Computed values

Formula & Space group & Functional & Remark & net magnetic moment μ [Bohr magnetons per atom] \\
\hline
Fe3CoSi4 & R3, no. 146 & r2SCAN meta-GGA & - & 0.40 \\
Ag2MgSiSe4 & I-4 & HSEsol & - & 0.00 \\
NiSi(BO3)2 & R-3, no. 148 & HSE06 hybrid DFT & the magnetic order is undecided & 0.20 \\
SrRh2Se4 & P2/c, no. 13 & r2SCAN meta-GGA & - & 0.00 \\